Simulation summary

| formula | space group | functional | remark | result |
|---|---|---|---|---|
| orthorhombic VLa3O6(131) surface | Cmc2_1 | DFT (r2SCAN) | - | specific surface energy 0.91 J/m² |
| triclinic Tl2Te3O7(01-2) surface | P-1 | DFT (r2SCAN) | about 0.4 eV less on a face of like energy | EA (semi-local DFT) 3.10 eV; ionisation energy I at the semilocal level 6.19 eV |